Relaxed structures from a DFT study of Mo on Si's site at the 90° Shockley partial in Si (Fd-3m)

They can include metastable forms and reference structures, such as a clean host or a free molecule. Learned potentials proposed many of the starting structures, and made any amorphous part.

The defect in the dipole's cell (MoSi575), relaxed in r2SCAN:
576
Lattice="18.8602 -18.9094 0.0129 21.0645 18.9094 -0.0214 0 0 15.3992" pbc="T T T"
Si 19.626 -16.153 0.014
Si 21.816 -15.35 0.018
Si 15.048 -13.019 0.01
Si 21.731 -12.992 0.015
Si 17.273 -12.216 0.015
Si 23.917 -12.162 0.015
Si 10.543 -9.87 0.018
Si 17.257 -9.848 0.014
Si 23.9 -9.82 0.014
Si 19.485 -9.058 0.015
Si 19.527 -6.697 0.016
Si 26.137 -6.698 0.009
Si 8.259 -5.883 0.011
Si 15.074 -5.902 0.01
Si 21.757 -5.902 0.015
Si 28.349 -5.942 0.031
Si 8.185 -3.51 0
Si 15.177 -3.535 0.01
Si 21.875 -3.545 0.017
Si 3.674 -2.757 0.018
Si 17.454 -2.763 0.013
Si 24.112 -2.746 0.01
Si 17.753 -0.414 0.021
Si 24.416 -0.399 -0.003
Si 1.066 0.394 0.02
Si 19.995 0.392 0.008
Si 20.262 2.742 0.016
Si 26.976 2.718 0.014
Si 33.963 2.666 -0.003
Si 7.333 2.788 0.004
Si 13.743 2.887 0.022
Si 29.279 3.439 0.045
Si 22.509 3.542 0.02
Si 36.182 3.52 -0.007
Si 15.954 3.593 0.013
Si 29.341 5.837 0.031
Si 16.016 5.927 0.012
Si 22.616 5.901 0.012
Si 31.591 6.634 0.003
Si 18.226 6.7 0.008
Si 24.858 6.682 0.018
Si 18.249 9.046 0.004
Si 24.89 9.048 0.008
Si 11.642 9.055 -0.008
Si 13.851 9.805 0.024
Si 20.455 9.844 0.001
Si 27.125 9.833 0.016
Si 20.421 12.2 -0.007
Si 27.101 12.208 0.001
Si 22.628 12.994 -0.006
Si 22.531 15.352 -0.013
Si 28.405 -3.6 0.053
Si 30.595 -2.828 0.058
Si 3.335 -0.399 0.078
Si 7.623 0.426 0.074
Si 13.832 12.135 0.051
Si 13.352 0.604 0.27
Si 31.195 -0.617 0.738
Si 11.136 0.61 1.26
Si 33.377 -0.63 1.717
Si 11.724 -3.427 1.81
Si 10.574 2.861 1.764
Si 16.298 -16.157 1.927
Si 18.503 -15.354 1.937
Si 18.41 -12.996 1.936
Si 25.019 -12.961 1.926
Si 13.886 -12.263 1.936
Si 20.619 -12.204 1.937
Si 13.89 -9.869 1.931
Si 20.595 -9.847 1.937
Si 27.187 -9.821 1.911
Si 16.131 -9.068 1.941
Si 29.407 -9.102 1.93
Si 9.428 -9.041 1.945
Si 22.804 -9.045 1.939
Si 29.407 -6.783 1.939
Si 16.172 -6.691 1.945
Si 22.84 -6.694 1.94
Si 9.436 -6.636 1.932
Si 18.421 -5.912 1.943
Si 25.055 -5.91 1.934
Si 11.69 -5.827 1.872
Si 25.152 -3.557 1.94
Si 4.831 -3.532 1.946
Si 18.532 -3.549 1.948
Si 33.771 -2.92 1.922
Si 20.786 -2.755 1.941
Si 14.065 -2.706 1.915
Si 21.042 -0.402 1.943
Si 27.596 -0.42 1.941
Si 23.301 0.398 1.916
Si 37.646 0.388 1.863
Si 16.97 2.743 1.942
Si 23.606 2.747 1.945
Si 4.065 2.76 1.933
Si 32.709 3.373 1.921
Si 19.195 3.537 1.943
Si 6.218 3.606 1.907
Si 12.709 3.722 1.926
Si 32.71 5.791 1.92
Si 19.298 5.892 1.934
Si 25.975 5.882 1.943
Si 12.732 6.029 1.933
Si 14.95 6.723 1.937
Si 21.52 6.694 1.936
Si 8.338 6.765 1.865
Si 14.957 9.049 1.942
Si 28.261 9.037 1.942
Si 21.555 9.053 1.929
Si 17.154 9.835 1.927
Si 23.778 9.848 1.93
Si 17.12 12.178 1.919
Si 23.754 12.212 1.923
Si 19.307 12.986 1.916
Si 25.977 13.011 1.926
Si 19.205 15.338 1.901
Si 21.389 16.144 1.906
Si 21.037 18.498 1.897
Si 31.59 -5.993 1.991
Si 31.578 -3.653 2.03
Si 27.366 -2.78 1.969
Si 7.056 -2.706 1.957
Si 14.536 -0.379 2.017
Si 4.467 0.414 1.998
Si 16.758 0.39 1.971
Si 30.359 2.642 2.017
Si 25.888 3.511 1.954
Si 28.237 6.64 1.968
Si 6.782 -0.34 2.108
Si 29.8 0.328 2.34
Si 11.236 -0.345 3.471
Si 34.296 0.342 3.686
Si 9.461 3.679 3.698
Si 26.088 -9.073 3.844
Si 12.776 -9.034 3.848
Si 12.796 -6.634 3.828
Si 10.662 -2.651 3.758
Si 36.584 -0.42 3.782
Si 1.069 0.4 3.826
Si 26.522 0.368 3.841
Si 33.978 2.703 3.818
Si 13.684 2.775 3.834
Si 36.201 3.529 3.829
Si 9.445 6.003 3.767
Si 18.241 9.026 3.848
Si 20.414 12.19 3.841
Si 27.144 12.26 3.848
Si 22.618 12.987 3.843
Si 22.516 15.344 3.832
Si 18.113 16.14 3.829
Si 19.63 -16.149 3.863
Si 21.819 -15.346 3.869
Si 15.059 -13.014 3.856
Si 21.725 -12.995 3.863
Si 17.283 -12.217 3.861
Si 23.919 -12.198 3.86
Si 10.546 -9.872 3.864
Si 17.262 -9.852 3.861
Si 23.888 -9.854 3.86
Si 19.488 -9.063 3.862
Si 19.527 -6.704 3.864
Si 26.097 -6.745 3.857
Si 28.311 -6.042 3.857
Si 15.06 -5.874 3.869
Si 21.752 -5.907 3.865
Si 8.322 -5.801 3.866
Si 28.337 -3.734 3.869
Si 21.861 -3.552 3.865
Si 34.83 -3.634 3.872
Si 15.137 -3.498 3.876
Si 8.31 -3.386 3.856
Si 3.65 -2.763 3.858
Si 24.087 -2.759 3.864
Si 17.434 -2.75 3.877
Si 3.31 -0.405 3.86
Si 17.729 -0.4 3.938
Si 24.304 -0.405 3.862
Si 13.437 0.418 3.911
Si 19.997 0.392 3.9
Si 20.268 2.744 3.871
Si 26.979 2.701 3.898
Si 7.286 2.891 3.859
Si 15.904 3.536 3.862
Si 22.514 3.543 3.868
Si 29.35 5.824 3.914
Si 15.996 5.885 3.858
Si 22.623 5.906 3.861
Si 31.603 6.633 3.854
Si 18.209 6.676 3.857
Si 24.866 6.694 3.862
Si 11.64 6.764 3.855
Si 11.639 9.083 3.86
Si 24.905 9.068 3.854
Si 13.855 9.812 3.863
Si 20.445 9.834 3.851
Si 27.145 9.869 3.857
Si 13.842 12.139 3.879
Si 16.027 12.937 3.856
Si 30.472 -2.869 3.985
Si 29.315 3.423 3.972
Si 7.692 0.6 4.126
Si 29.901 -0.63 4.534
Si 9.899 0.602 5.126
Si 27.711 -0.612 5.584
Si 10.438 2.846 5.631
Si 11.715 -3.436 5.744
Si 33.443 -0.437 5.696
Si 37.703 0.396 5.703
Si 8.35 6.742 5.718
Si 21.1 18.508 5.742
Si 16.291 -16.156 5.782
Si 18.498 -15.359 5.79
Si 18.407 -13 5.79
Si 25.015 -12.948 5.8
Si 13.938 -12.208 5.782
Si 20.616 -12.21 5.791
Si 20.587 -9.854 5.791
Si 13.916 -9.832 5.772
Si 27.192 -9.834 5.764
Si 16.152 -9.05 5.785
Si 22.796 -9.062 5.786
Si 29.399 -9.073 5.795
Si 9.429 -9.045 5.79
Si 29.402 -6.751 5.801
Si 16.187 -6.683 5.784
Si 22.823 -6.715 5.791
Si 9.435 -6.644 5.787
Si 31.61 -6.02 5.818
Si 18.434 -5.908 5.79
Si 25.034 -5.945 5.784
Si 11.685 -5.833 5.767
Si 31.593 -3.697 5.845
Si 25.101 -3.609 5.792
Si 4.811 -3.544 5.778
Si 18.546 -3.55 5.792
Si 27.311 -2.899 5.779
Si 20.798 -2.754 5.796
Si 33.715 -2.805 5.764
Si 7.023 -2.707 5.771
Si 14.027 -2.701 5.826
Si 21.08 -0.404 5.816
Si 4.292 0.404 5.82
Si 23.319 0.402 5.811
Si 16.955 2.739 5.794
Si 4.064 2.77 5.784
Si 23.6 2.752 5.798
Si 19.188 3.531 5.792
Si 25.871 3.529 5.8
Si 32.856 3.508 5.78
Si 6.224 3.626 5.803
Si 12.653 3.575 5.76
Si 12.699 5.921 5.766
Si 19.294 5.89 5.784
Si 25.969 5.897 5.792
Si 32.781 5.882 5.773
Si 14.916 6.675 5.776
Si 21.519 6.687 5.785
Si 28.223 6.672 5.805
Si 14.943 9.011 5.776
Si 21.553 9.048 5.777
Si 28.255 9.057 5.786
Si 17.149 9.799 5.773
Si 23.775 9.84 5.778
Si 17.132 12.138 5.763
Si 23.746 12.205 5.769
Si 19.311 12.98 5.764
Si 25.966 13.002 5.768
Si 19.226 15.338 5.752
Si 21.408 16.146 5.76
Si 6.509 -0.374 5.883
Si 16.604 0.397 5.866
Si 30.634 2.682 5.873
Si 14.276 -0.34 5.958
Si 31.265 0.375 6.107
Si 9.805 -0.376 7.313
Si 10.409 -2.682 7.599
Si 26.804 0.337 7.609
Si 34.517 0.365 7.601
Si 9.457 3.67 7.591
Si 9.435 5.993 7.646
Si 19.624 -16.152 7.721
Si 21.815 -15.351 7.722
Si 15.066 -13 7.714
Si 21.73 -12.994 7.718
Si 17.288 -12.205 7.718
Si 23.916 -12.165 7.717
Si 10.55 -9.861 7.716
Si 17.264 -9.839 7.716
Si 23.898 -9.822 7.714
Si 12.787 -9.052 7.699
Si 19.491 -9.054 7.717
Si 26.106 -9.042 7.691
Si 12.82 -6.667 7.679
Si 19.53 -6.692 7.72
Si 26.134 -6.702 7.708
Si 8.258 -5.881 7.71
Si 15.078 -5.898 7.712
Si 21.759 -5.901 7.719
Si 28.348 -5.943 7.725
Si 34.835 -3.65 7.652
Si 28.4 -3.6 7.73
Si 8.183 -3.508 7.699
Si 15.181 -3.532 7.713
Si 21.874 -3.542 7.725
Si 3.674 -2.755 7.721
Si 17.459 -2.76 7.719
Si 24.111 -2.751 7.721
Si 17.766 -0.412 7.736
Si 24.482 -0.408 7.681
Si 36.723 -0.417 7.654
Si 1.058 0.394 7.74
Si 20.015 0.39 7.733
Si 20.265 2.742 7.72
Si 27.027 2.701 7.686
Si 34.01 2.701 7.708
Si 7.33 2.788 7.704
Si 13.74 2.886 7.721
Si 29.331 3.446 7.729
Si 22.511 3.539 7.723
Si 36.218 3.544 7.702
Si 15.95 3.595 7.712
Si 29.359 5.843 7.713
Si 16.014 5.929 7.708
Si 22.616 5.899 7.714
Si 31.609 6.647 7.697
Si 11.64 6.734 7.687
Si 18.224 6.7 7.708
Si 24.857 6.681 7.716
Si 18.249 9.045 7.704
Si 24.889 9.049 7.707
Si 11.641 9.058 7.693
Si 13.86 9.781 7.701
Si 20.454 9.846 7.701
Si 27.12 9.843 7.707
Si 13.854 12.102 7.707
Si 20.421 12.201 7.694
Si 27.098 12.216 7.697
Si 16.034 12.923 7.674
Si 22.627 12.997 7.696
Si 22.532 15.356 7.692
Si 18.12 16.128 7.671
Si 30.616 -2.887 7.803
Si 3.329 -0.398 7.787
Si 7.617 0.425 7.772
Si 13.349 0.604 7.97
Si 31.183 -0.641 8.241
Si 11.131 0.61 8.959
Si 33.335 -0.633 9.348
Si 11.723 -3.425 9.509
Si 10.573 2.861 9.463
Si 16.299 -16.159 9.647
Si 18.504 -15.353 9.648
Si 18.411 -12.995 9.643
Si 25.018 -12.961 9.628
Si 13.893 -12.256 9.638
Si 20.621 -12.201 9.642
Si 13.894 -9.863 9.632
Si 20.599 -9.844 9.64
Si 27.185 -9.823 9.613
Si 16.135 -9.064 9.643
Si 29.401 -9.098 9.633
Si 9.43 -9.037 9.642
Si 22.809 -9.04 9.642
Si 29.405 -6.776 9.639
Si 16.177 -6.687 9.648
Si 22.849 -6.689 9.643
Si 9.436 -6.633 9.631
Si 18.427 -5.908 9.647
Si 25.067 -5.903 9.636
Si 11.69 -5.824 9.572
Si 4.83 -3.533 9.649
Si 25.172 -3.55 9.647
Si 33.785 -2.92 9.591
Si 14.064 -2.705 9.615
Si 23.405 0.386 9.636
Si 37.652 0.386 9.635
Si 16.967 2.748 9.643
Si 23.628 2.741 9.636
Si 4.065 2.76 9.636
Si 32.733 3.388 9.625
Si 19.194 3.539 9.644
Si 25.911 3.493 9.632
Si 6.218 3.606 9.609
Si 12.707 3.722 9.626
Si 32.718 5.803 9.619
Si 19.296 5.894 9.635
Si 25.984 5.873 9.63
Si 12.731 6.029 9.633
Si 14.949 6.722 9.635
Si 21.519 6.695 9.635
Si 28.235 6.663 9.636
Si 8.337 6.764 9.567
Si 14.957 9.046 9.637
Si 21.554 9.054 9.629
Si 28.259 9.053 9.627
Si 17.154 9.835 9.627
Si 23.777 9.848 9.629
Si 17.12 12.177 9.62
Si 23.753 12.212 9.623
Si 19.308 12.984 9.619
Si 25.976 13.011 9.626
Si 19.207 15.334 9.609
Si 21.389 16.143 9.615
Si 21.043 18.498 9.638
Si 31.627 -6.108 9.663
Si 31.655 -3.81 9.657
Si 18.541 -3.544 9.655
Si 20.799 -2.75 9.652
Si 27.395 -2.779 9.662
Si 7.055 -2.706 9.658
Si 14.534 -0.377 9.717
Si 21.107 -0.402 9.656
Si 27.669 -0.429 9.662
Si 4.467 0.413 9.704
Si 16.754 0.395 9.672
Si 30.392 2.671 9.706
Si 6.782 -0.341 9.809
Si 29.89 0.349 9.86
Si 11.234 -0.345 11.168
Si 9.462 3.677 11.398
Si 12.776 -9.032 11.548
Si 26.104 -9.049 11.546
Si 12.796 -6.632 11.528
Si 10.661 -2.652 11.458
Si 36.481 -0.439 11.508
Si 34.105 0.261 11.46
Si 1.082 0.401 11.548
Si 33.933 2.65 11.536
Si 13.683 2.776 11.532
Si 36.166 3.502 11.538
Si 9.445 6.001 11.467
Si 31.601 6.64 11.55
Si 18.237 9.029 11.55
Si 24.907 9.064 11.548
Si 20.411 12.189 11.545
Si 27.144 12.256 11.547
Si 22.617 12.984 11.546
Si 22.514 15.34 11.538
Si 18.099 16.137 11.532
Si 19.635 -16.148 11.57
Si 21.823 -15.341 11.572
Si 15.041 -13.034 11.56
Si 21.732 -12.988 11.566
Si 17.27 -12.227 11.565
Si 23.926 -12.186 11.562
Si 10.548 -9.867 11.563
Si 17.259 -9.858 11.563
Si 23.902 -9.838 11.562
Si 19.488 -9.063 11.564
Si 19.535 -6.701 11.566
Si 26.129 -6.711 11.56
Si 28.345 -5.979 11.566
Si 15.06 -5.873 11.569
Si 21.765 -5.898 11.568
Si 8.322 -5.803 11.565
Si 28.406 -3.645 11.58
Si 34.814 -3.629 11.568
Si 15.137 -3.497 11.576
Si 21.888 -3.542 11.572
Si 8.31 -3.388 11.556
Si 30.641 -2.999 11.585
Si 3.649 -2.766 11.564
Si 17.433 -2.747 11.576
Si 24.125 -2.742 11.575
Si 3.318 -0.407 11.571
Si 17.735 -0.399 11.631
Si 24.445 -0.397 11.602
Si 13.432 0.419 11.608
Si 20.009 0.392 11.588
Si 20.275 2.744 11.565
Si 26.99 2.715 11.593
Si 7.287 2.889 11.559
Si 15.901 3.543 11.563
Si 22.524 3.54 11.558
Si 29.274 3.505 11.607
Si 15.993 5.894 11.561
Si 22.627 5.903 11.555
Si 29.338 5.879 11.582
Si 18.207 6.679 11.557
Si 24.871 6.689 11.552
Si 11.639 6.763 11.555
Si 11.637 9.082 11.56
Si 13.861 9.789 11.571
Si 20.444 9.834 11.553
Si 27.146 9.865 11.555
Si 13.851 12.106 11.591
Si 16.021 12.939 11.553
Si 26.73 0.356 11.652
Si 7.698 0.6 11.825
Si 30.612 -0.691 11.859
Si 9.902 0.602 12.827
Si 10.44 2.846 13.331
Si 11.714 -3.437 13.443
Si 32.971 -0.521 13.416
Si 37.658 0.381 13.395
Si 8.351 6.742 13.417
Si 21.075 18.503 13.44
Si 16.276 -16.168 13.481
Si 18.488 -15.362 13.489
Si 18.404 -13.002 13.49
Si 25.017 -12.947 13.499
Si 13.907 -12.238 13.482
Si 20.617 -12.205 13.491
Si 13.901 -9.852 13.472
Si 20.596 -9.846 13.49
Si 27.192 -9.835 13.464
Si 16.14 -9.063 13.484
Si 29.396 -9.075 13.493
Si 9.427 -9.047 13.49
Si 22.808 -9.043 13.485
Si 29.397 -6.753 13.505
Si 16.182 -6.692 13.482
Si 22.852 -6.689 13.49
Si 9.434 -6.646 13.487
Si 31.609 -6.054 13.531
Si 18.43 -5.913 13.487
Si 25.071 -5.898 13.486
Si 11.683 -5.834 13.466
Si 4.815 -3.55 13.479
Si 18.545 -3.553 13.487
Si 25.187 -3.547 13.493
Si 20.799 -2.754 13.49
Si 27.416 -2.779 13.508
Si 33.707 -2.801 13.47
Si 7.025 -2.709 13.472
Si 14.024 -2.7 13.524
Si 28 -0.481 13.525
Si 21.086 -0.404 13.5
Si 4.308 0.406 13.52
Si 23.329 0.402 13.492
Si 16.956 2.741 13.49
Si 30.481 2.693 13.495
Si 4.07 2.77 13.483
Si 23.601 2.754 13.493
Si 32.784 3.445 13.481
Si 19.19 3.532 13.486
Si 25.868 3.537 13.498
Si 6.227 3.627 13.503
Si 12.655 3.575 13.459
Si 32.74 5.841 13.476
Si 12.7 5.92 13.465
Si 19.295 5.891 13.482
Si 25.965 5.901 13.488
Si 14.915 6.68 13.487
Si 21.521 6.686 13.481
Si 28.22 6.671 13.508
Si 14.939 9.018 13.497
Si 21.554 9.046 13.475
Si 28.254 9.055 13.488
Si 17.145 9.804 13.475
Si 23.778 9.835 13.475
Si 17.121 12.145 13.466
Si 23.748 12.199 13.468
Si 19.303 12.979 13.467
Si 25.969 12.996 13.47
Si 19.209 15.336 13.457
Si 21.395 16.143 13.462
Si 31.616 -3.745 13.559
Si 6.519 -0.376 13.585
Si 16.598 0.399 13.555
Si 14.272 -0.34 13.653
Mo 30.484 0.289 13.953
Si 9.81 -0.376 15.014
Si 34.341 0.313 15.217
Si 10.41 -2.683 15.3
Si 36.611 -0.425 15.307
Si 26.704 0.365 15.343
Si 9.459 3.671 15.291
Si 9.437 5.993 15.344
Si 12.78 -9.06 15.399
Si 26.107 -9.039 15.389
Si 12.816 -6.672 15.377
Si 34.807 -3.649 15.367
Si 11.642 6.733 15.385
Si 16.021 12.927 15.381
Si 18.095 16.132 15.372
